{"compound": "Hf3ZrC4", "space_group": "P4/mmm", "system": "Sc substituting for Hf (site 1 of 2), 1 in 12", "method": "PET-MAD-S 1.6 (machine-learned potential)", "energy of substitution [eV]": 1.0}
{"compound": "HfPdSn", "space_group": "P63mc", "system": "Zr substituting for Hf, 1 in 12", "method": "HSE06", "average DOS within approximately ±0.4 eV of the Fermi level [states/eV per atom]": 0.187}
{"compound": "Fe2AlB2", "space_group": "Cmmm, #65", "system": "Zn_Al, Zn doping level: 20%", "method": "r2SCAN", "average DOS within approximately ±0.4 eV of the Fermi level [states/eV per atom]": 0.262, "spin polarization near the Fermi level [%]": 17.38, "total spin moment ms of the cell [μB]": 13.99, "highest spin magnetic moment among all atomic sites [μB]": 1.520}
{"compound": "Zr3C2", "space_group": "R-3m, #166", "system": "H_i×, 35-atom host supercell", "method": "rev-vdW-DF2", "average DOS within approximately ±0.4 eV of the Fermi level [states/eV per atom]": 0.528}
{"compound": "WMoGe2Si2", "space_group": "Amm2, #38", "system": "(010) facet, film thickness 4.6 Å", "method": "PET-MAD-S 1.6 (machine-learned potential)", "surface energy σ [J/m²]": 1.9}
{"compound": "ScPdP", "space_group": "P-62m, #189", "system": "(10-10) facet, film thickness 22.6 Å", "method": "HISS", "work function [eV]": 2.7}
{"compound": "Cu3PS2Se2", "space_group": "Pmn2_1, #31", "method": "r2SCAN", "a-axis lattice constant [Å]": 7.370, "lattice parameter b [Å]": 6.510, "c [Å]": 6.238}
{"compound": "Cu2Te", "space_group": "C2/m", "system": "neutral Te vacancy, 24-atom cell", "method": "r2SCAN+D3(BJ)+SOC", "average DOS within approximately ±0.4 eV of the Fermi level [states/eV per atom]": 0.271}
{"compound": "NaIrPb2O6", "space_group": "R3, #146", "system": "In_Pb (site 1 of 2), 1 out of 6", "method": "HSE06", "average DOS within approximately ±0.4 eV of the Fermi level [states/eV per atom]": 0.350}
{"compound": "KLiCu2Cl4", "space_group": "I222, #23", "system": "(001) facet, film thickness 4.0 Å", "method": "HSE06", "theoretical minimum vertical band gap [eV]": 4.348}
{"compound": "YB2C", "space_group": "Pbam, #55", "system": "(100) facet, film thickness 10.0 Å", "method": "r2SCAN", "surface energy σ [J/m²]": 2.5}
{"compound": "W2TiMoS8", "space_group": "Pmm2", "system": "P substituting for S (next to 2 Mo and 1 W), 1 in 32", "method": "r2SCAN", "remark": "doubtful: it includes the strain energy of another functional's geometry", "energy of substitution [eV]": 1.8}
{"compound": "PuOBr", "space_group": "P4/nmm", "system": "(100) surface, 8.1 Å film", "method": "r2SCAN", "magnetization M [μB per atom]": 1.7}
{"compound": "AlBAs2", "space_group": "P-4m2, #115", "system": "(100) facet, film thickness 16.4 Å", "method": "r2SCAN+D3(BJ)-ATM", "E_vac − E_VBM [eV]": 4.8}
{"compound": "B19 TiAu", "space_group": "Pmma", "system": "Hf substituting for Ti, 1 in 16", "method": "PBEsol", "energy of substitution [eV]": 0.0}
{"compound": "NbWPd2Si2", "space_group": "P2_1/m, #11", "system": "Pt_Pd (site 1 of 2), 1 out of 8", "method": "r2SCAN+SOC", "average DOS within approximately ±0.4 eV of the Fermi level [states/eV per atom]": 0.456}
{"compound": "Mg2Zn2Te3Se", "space_group": "Pm", "method": "HSE06", "theoretical energy band gap [eV]": 2.5}
{"compound": "MgSc2Zn", "space_group": "Fm-3m, #225", "system": "(110) facet, film thickness 4.8 Å", "method": "r2SCAN", "surface energy σ [J/m²]": 1.2}
{"compound": "SbGaTe3", "space_group": "P2_1/m, #11", "system": "nanosheet, 1-layer", "method": "HSEsol", "E_vac − E_VBM [eV]": 5.1}
{"compound": "Fe2Pd5", "space_group": "C2/c", "method": "HSE06", "remark": "doubtful: the cells may be in different spin or electronic states, so their differences needn't come from the stated change", "spin polarization near the Fermi level [%]": -52.50, "highest spin magnetic moment among all atomic sites [μB]": 3.695}
{"compound": "WCr4", "space_group": "I4/m", "system": "neutral W-on-Cr antisite, 25-atom cell, W-rich", "method": "r2SCAN-L", "remark": "doubtful: it includes the strain energy of another functional's geometry", "defect formation enthalpy ΔHf [eV]": 0.5}
{"compound": "Ba2HgS3", "space_group": "Pnma, #62", "method": "DD-r2SCANH", "theoretical widest gap in the density of states around EF [eV]": 2.785, "theoretical E_LUMO − E_HOMO [eV]": 2.785}
{"compound": "Ti5Te4", "space_group": "I4/m, #87", "system": "Cr_Ti (12-fold site), 1 out of 15", "method": "r2SCAN+rVV10", "average DOS within approximately ±0.4 eV of the Fermi level [states/eV per atom]": 0.757}
{"compound": "SbAs5S3Se6", "space_group": "Cm, #8", "method": "rev-vdW-DF2", "formation energy [eV/atom]": -0.2}
{"compound": "AlVO4", "space_group": "F-43m, #216", "method": "HLE16", "theoretical widest gap in the density of states around EF [eV]": 3.157, "theoretical E_LUMO − E_HOMO [eV]": 3.157}
{"compound": "Mg3PtAu2", "space_group": "P4/mmm, #123", "system": "(110) facet, film thickness 6.7 Å", "method": "r2SCAN+SOC", "work function [eV]": 4.2}
{"compound": "HfMoAs", "space_group": "P31m, #157", "system": "V_Mo×, pure-element reservoirs, 27-atom supercell", "method": "PBEsol", "defect formation enthalpy ΔHf [eV]": 1.1}
{"compound": "NiAgCu5", "space_group": "I4mm, #107", "system": "(100) facet, film thickness 3.9 Å", "method": "PBEsol", "work function [eV]": 4.5}
{"compound": "AlB2-type BaGa2", "method": "PBEsol", "atomic volume [Å3/atom]": 28}
{"compound": "Zr2TiSe6", "space_group": "P-31m, #162", "system": "nanosheet, 2L", "method": "vdW-DF3-opt2", "energy of cleavage [J/m²]": 0.4}
{"compound": "Cr3GaC", "space_group": "Cmcm, #63", "system": "N_i×, 30-atom host supercell", "method": "r2SCAN", "remark": "doubtful", "average DOS within approximately ±0.4 eV of the Fermi level [states/eV per atom]": 0.631, "spin polarization near the Fermi level [%]": 7.85, "total spin moment ms of the cell [μB]": 9.499, "highest spin magnetic moment among all atomic sites [μB]": 2.375}
{"compound": "BaMg2CuIn", "space_group": "Fmm2, #42", "method": "PBEsol", "remark": "doubtful: the cell's symmetry or starting geometry may have kept it from a lower structure", "average DOS within approximately ±0.4 eV of the Fermi level [states/eV per atom]": 0.739}